The (100) surface of CoAs2 (P21/c) (ending in As over Co, from the bulk band edges) was studied in DFT-r2SCAN, where its conduction band minimum below the vacuum level equals 5.0 eV.
the zinc blende beryllium selenide (110) surface (No. 216) (BeSe termination above BeSe, from the bulk band edges) was studied in DFT-r2SCAN, where its conduction band minimum below the vacuum level equals 3.1 eV.
the cubic Y$_2$MnSe$_4$ (111) surface (No. 227) (a half layer of Y termination above Mn, from the bulk band edges) was studied in DFT-HSE06, where its conduction band minimum below the vacuum level equals 3.4 eV.
Within DFT-HSE06, the tetragonal CuGaSnS$_4$ (100) surface (No. 82) (a half layer of S termination above a half layer of S and CuGaSn, from the bulk band edges) is found to have a conduction band minimum below the vacuum level of 4.6 eV.
Within DFT-HSE06, the orthorhombic Mg$_2$CdSeS$_2$ (100) surface (No. 36) (MgS termination above MgS, from the bulk band edges) is found to have a conduction band minimum below the vacuum level of 3.5 eV.
Within DFT-r2SCAN, the trigonal calcium hexafluoroplatinate (11-20) surface (No. 163) (F termination above 2 F, from the bulk band edges) is found to have a conduction band minimum below the vacuum level of 5.0 eV.
Within DFT-HSE06, the (001) surface of AgSiTeO6 (C2/c) (ending in half a plane of Ag over 3 O, from the bulk band edges) is found to have a conduction band minimum below the vacuum level of 6.0 eV.
Within r²SCAN+rVV10, the (110) surface of Cd4TeSe2S (I-42m) (ending in Cd2TeS over Cd, from the bulk band edges) is found to have a conduction band minimum below the vacuum level of 4.8 eV.
Within DFT-HSE06, the A-site-ordered perovskite SrCu$_3$Sn$_4$O$_{12}$ (110) surface (2 O termination above O, from the bulk band edges) is found to have a conduction band minimum below the vacuum level of 4.3 eV.
The (10-10) surface of SrIr2P2 (P3221) (ending in P over IrP, from the bulk band edges) was studied in DFT-r2SCAN, where its conduction band minimum below the vacuum level equals 4.2 eV.
The (311) surface of half-Heusler ScAuSn (F-43m) (ending in half a plane of Au over Sc, from the bulk band edges) was studied in DFT-HSE06, where its conduction band minimum below the vacuum level equals 3.1 eV.
the orthorhombic K$_2$TiF$_5$ (001) surface (No. 62) (K termination above 2 F, K and 2 F, from the bulk band edges) was studied in r²SCAN+U, where its conduction band minimum below the vacuum level equals 1.0 eV.
the triclinic ordered Hf$_{0.25}$Zr$_{0.75}$O$_2$ (102) surface (No. 2) (4 O termination above 2 O, from the bulk band edges) was studied in DFT-r2SCAN, where its conduction band minimum below the vacuum level equals 2.0 eV.
Within DFT-r2SCAN, the orthorhombic copper zinc silicon sulfide (230) surface (No. 31) (a half layer of Cu$_2$ZnSiS$_4$ termination above Cu$_2$ZnSiS$_4$, from the bulk band edges) is found to have a conduction band minimum below the vacuum level of 3.4 eV.
Within DFT-HSE06, the (001) surface of Ba4Zr3S10 (I4/mmm) (ending in S over Ba, from the bulk band edges) is found to have a conduction band minimum below the vacuum level of 3.6 eV.
the orthorhombic CrMoO$_4$ (111) surface (No. 35) (a half layer of Cr termination above O and MoO, from the bulk band edges) was studied in DFT-r2SCAN, where its conduction band minimum below the vacuum level equals 5.6 eV.